Computed values

At the PBEsol + Boltzmann transport with a constant mean free path level, GaSe8Ta4 [F-43m] (r2SCAN lattice parameters and atomic positions) (remark: the same calculation in r2SCAN missed its lab check) shows an ordinary weak-field Hall coefficient at 295 K (negative if electron-like) of -11.2 ×10⁻¹⁰ m³/C. At the LAK + Boltzmann transport with a constant relaxation time level, filled skutterudite Ru4Sb12Sr (r2SCAN lattice parameters and atomic positions) (remark: the same calculation in r2SCAN missed its lab check on Hall coefficients for a constant mean free path; may not be converged) shows an ordinary weak-field Hall coefficient at 295 K (negative if electron-like) of 0.623 ×10⁻¹⁰ m³/C. At the PBEsol + Boltzmann transport with a constant relaxation time level, SSn3Zr5 [P6_3/mcm] (r2SCAN lattice parameters and atomic positions) (remark: the same calculation in r2SCAN missed its lab check on Hall coefficients for a constant mean free path; a component's sign depends on the scattering that is assumed; so anisotropic that a polycrystal's value can lie far from the mean) shows an ordinary weak-field Hall coefficient at 295 K (negative if electron-like) (field along a) of 4.62 ×10⁻¹⁰ m³/C, an ordinary weak-field Hall coefficient at 295 K (negative if electron-like) (field along c) of 0.602 ×10⁻¹⁰ m³/C and an ordinary weak-field Hall coefficient at 295 K (negative if electron-like) (averaged over directions) of 3.28 ×10⁻¹⁰ m³/C. At the r²SCAN + Boltzmann transport with a constant relaxation time level, IrSnY [Pnma] (r2SCAN-relaxed structure, b < a < c) (remark: this method missed its lab check on Hall coefficients for a constant mean free path; a component's sign depends on the scattering that is assumed; so anisotropic that a polycrystal's value can lie far from the mean) shows an ordinary weak-field Hall coefficient at 295 K (negative if electron-like) (field along a) of 7.62 ×10⁻¹⁰ m³/C, an ordinary weak-field Hall coefficient at 295 K (negative if electron-like) (field along b) of 2.81 ×10⁻¹⁰ m³/C, an ordinary weak-field Hall coefficient at 295 K (negative if electron-like) (field along c) of 2.60 ×10⁻¹⁰ m³/C and an ordinary weak-field Hall coefficient at 295 K (negative if electron-like) (averaged over directions) of 4.34 ×10⁻¹⁰ m³/C. At the r²SCAN + Boltzmann transport with a constant mean free path level, C6Li [P6/mmm] (r2SCAN lattice parameters and atomic positions) (remark: this method missed its lab check; so anisotropic that a polycrystal's value can lie far from the mean) shows an ordinary weak-field Hall coefficient at 295 K (negative if electron-like) (field along a) of -3.87 ×10⁻¹⁰ m³/C, an ordinary weak-field Hall coefficient at 295 K (negative if electron-like) (field along c) of 0.001 ×10⁻¹⁰ m³/C and an ordinary weak-field Hall coefficient at 295 K (negative if electron-like) (averaged over directions) of -2.58 ×10⁻¹⁰ m³/C. According to HSE06 + Boltzmann transport with a constant mean free path, AuLi2Sn2 [I4_1/amd] (r2SCAN lattice parameters and atomic positions) (remark: the same calculation in r2SCAN missed its lab check) has an ordinary weak-field Hall coefficient at 295 K (negative if electron-like) (field along a) of 7.73 ×10⁻¹⁰ m³/C, an ordinary weak-field Hall coefficient at 295 K (negative if electron-like) (field along c) of 3.46 ×10⁻¹⁰ m³/C and an ordinary weak-field Hall coefficient at 295 K (negative if electron-like) (averaged over directions) of 6.31 ×10⁻¹⁰ m³/C. According to HSE06 + Boltzmann transport with a constant mean free path, rhombohedral silver antimony telluride (r2SCAN lattice parameters and atomic positions) (remark: the same calculation in r2SCAN missed its lab check; without dispersion, so weakly bound layers or chains may lie too far apart; the lattice has imaginary phonons at 295 K in one or more functionals; the mean Hall coefficient's sign depends on the scattering that is assumed) has an ordinary weak-field Hall coefficient at 295 K (negative if electron-like) (field along a) of 11.3 ×10⁻¹⁰ m³/C, an ordinary weak-field Hall coefficient at 295 K (negative if electron-like) (field along c) of 24.8 ×10⁻¹⁰ m³/C and an ordinary weak-field Hall coefficient at 295 K (negative if electron-like) (averaged over directions) of 15.8 ×10⁻¹⁰ m³/C. At the HSE06 + Boltzmann transport with a constant relaxation time level, La3Tl5 [Cmcm] (r2SCAN-relaxed structure, b < a < c) (remark: the same calculation in r2SCAN missed its lab check on Hall coefficients for a constant mean free path) shows an ordinary weak-field Hall coefficient at 295 K (negative if electron-like) (field along a) of -3.37 ×10⁻¹⁰ m³/C, an ordinary weak-field Hall coefficient at 295 K (negative if electron-like) (field along b) of -6.46 ×10⁻¹⁰ m³/C, an ordinary weak-field Hall coefficient at 295 K (negative if electron-like) (field along c) of -8.23 ×10⁻¹⁰ m³/C and an ordinary weak-field Hall coefficient at 295 K (negative if electron-like) (averaged over directions) of -6.02 ×10⁻¹⁰ m³/C. According to r²SCAN + spin-orbit coupling + Boltzmann transport with a constant relaxation time, Cs3Cu8Se6 [C2/m] (r2SCAN structure, axes b < c < a) (remark: the same calculation in r2SCAN missed its lab check on Hall coefficients for a constant mean free path; the mean Hall coefficient's sign depends on the scattering that is assumed; so anisotropic that a polycrystal's value can lie far from the mean; numerically unsure, as it hardly conducts in one direction) has an ordinary weak-field Hall coefficient at 295 K (negative if electron-like) (averaged over directions) of -4.34 ×10⁻¹⁰ m³/C. At the HSE06 + Boltzmann transport with a constant mean free path level, skutterudite-type nickel triphosphide (r2SCAN lattice parameters and atomic positions) (remark: the same calculation in r2SCAN missed its lab check) shows an ordinary weak-field Hall coefficient at 295 K (negative if electron-like) of 4.19 ×10⁻¹⁰ m³/C. At the r²SCAN + Boltzmann transport with a constant mean free path level, C40 HfSn2 (r2SCAN lattice parameters and atomic positions) (remark: this method missed its lab check; the mean Hall coefficient's sign depends on the scattering that is assumed; the bands' parts of the mean Hall coefficient nearly cancel, so unequal scattering could change even its sign) shows an ordinary weak-field Hall coefficient at 295 K (negative if electron-like) (field along a) of 0.992 ×10⁻¹⁰ m³/C, an ordinary weak-field Hall coefficient at 295 K (negative if electron-like) (field along c) of 0.982 ×10⁻¹⁰ m³/C and an ordinary weak-field Hall coefficient at 295 K (negative if electron-like) (averaged over directions) of 0.989 ×10⁻¹⁰ m³/C. At the PBEsol + Boltzmann transport with a constant mean free path level, luberoite (Pt5Se4) (r2SCAN-relaxed structure, b < a < c) (remark: the same calculation in r2SCAN missed its lab check) shows an ordinary weak-field Hall coefficient at 295 K (negative if electron-like) (averaged over directions) of 2.94 ×10⁻¹⁰ m³/C. According to LAK + Boltzmann transport with a constant relaxation time, Au2CaGe2 [I4/mmm] (r2SCAN lattice parameters and atomic positions) (remark: the same calculation in r2SCAN missed its lab check on Hall coefficients for a constant mean free path) has an ordinary weak-field Hall coefficient at 295 K (negative if electron-like) (field along a) of 1.04 ×10⁻¹⁰ m³/C, an ordinary weak-field Hall coefficient at 295 K (negative if electron-like) (field along c) of -0.440 ×10⁻¹⁰ m³/C and an ordinary weak-field Hall coefficient at 295 K (negative if electron-like) (averaged over directions) of 0.544 ×10⁻¹⁰ m³/C. According to r²SCAN + spin-orbit coupling + Boltzmann transport with a constant relaxation time, Ru2B3 [P63/mmc] (r2SCAN structure) (remark: the same calculation in r2SCAN missed its lab check on Hall coefficients for a constant mean free path; a component's sign depends on the scattering that is assumed) has an ordinary weak-field Hall coefficient at 295 K (negative if electron-like) (field along a) of 3.50 ×10⁻¹⁰ m³/C, an ordinary weak-field Hall coefficient at 295 K (negative if electron-like) (field along c) of 0.646 ×10⁻¹⁰ m³/C and an ordinary weak-field Hall coefficient at 295 K (negative if electron-like) (averaged over directions) of 2.55 ×10⁻¹⁰ m³/C. According to HSE06 + Boltzmann transport with a constant mean free path, osmium monosilicide (OsSi) [Pm-3m] (r2SCAN lattice parameters and atomic positions) (remark: the same calculation in r2SCAN missed its lab check; the mean Hall coefficient's sign depends on the scattering that is assumed) has an ordinary weak-field Hall coefficient at 295 K (negative if electron-like) of 0.216 ×10⁻¹⁰ m³/C. At the LAK + Boltzmann transport with a constant relaxation time level, NiAs-type lanthanum monoiodide (r2SCAN lattice parameters and atomic positions) (remark: the same calculation in r2SCAN missed its lab check on Hall coefficients for a constant mean free path; the structure isn't fully relaxed; without dispersion, so weakly bound layers or chains may lie too far apart; so anisotropic that a polycrystal's value can lie far from the mean) shows an ordinary weak-field Hall coefficient at 295 K (negative if electron-like) (field along a) of -19.8 ×10⁻¹⁰ m³/C, an ordinary weak-field Hall coefficient at 295 K (negative if electron-like) (field along c) of -19.5 ×10⁻¹⁰ m³/C and an ordinary weak-field Hall coefficient at 295 K (negative if electron-like) (averaged over directions) of -19.7 ×10⁻¹⁰ m³/C.